Calculated properties

dinickel silicide in Pnma, one Ar atom captured by the Si monovacancy, Ar coordinated by 10 Ni and 2 Si; PBEsol on rescaled r2SCAN geometries (remark: not checked against measurements; the whole cell distorts with the interstitial, so it may depend much on the cell's size; the small cell strains the interstitial, raising its energy); vacancy trapping energy of interstitial argon neglecting zero-point energy (positive when trapping is favorable): 5.08 eV; Ar–vacancy binding energy (relative to interstitial Ar, positive for attraction, with r2SCAN ZPE correction): 5.09 eV
titanium carbide in Fm3̄m, one Ar atom captured by the Ti monovacancy, Ar with 5 Ti and 9 C neighbors, host C shifted to off-lattice positions; r2SCAN+rVV10 on rescaled r2SCAN geometries (remark: not checked against measurements; the lowest interstitial has a host atom off its site, which may take a high barrier to reach; the lone vacancy reconstructs, with host C displaced off the lattice sites); vacancy trapping energy of interstitial argon neglecting zero-point energy (positive when trapping is favorable): 4.83 eV; Ar–vacancy binding energy (relative to interstitial Ar, positive for attraction, with r2SCAN ZPE correction): 4.84 eV
dititanium nitride in P4₂/mnm, one Ar atom captured by the N monovacancy, Ar coordinated by 6 Ti; PBEsol on rescaled r2SCAN geometries (remark: not checked against measurements); vacancy trapping energy of interstitial argon neglecting zero-point energy (positive when trapping is favorable): 1.41 eV; Ar–vacancy binding energy (relative to interstitial Ar, positive for attraction, with r2SCAN ZPE correction): 1.40 eV
Ru₂Al₃ in I4/mmm, one Ar atom captured by the Ru monovacancy, Ar coordinated by 9 Al and 5 Ru; r2SCAN (remark: not checked against measurements; the small cell strains the interstitial, raising its energy); vacancy trapping energy of interstitial argon neglecting zero-point energy (positive when trapping is favorable): 4.98 eV; Eb of interstitial Ar to the vacancy (with ZPE, Eb > 0 for attraction): 4.99 eV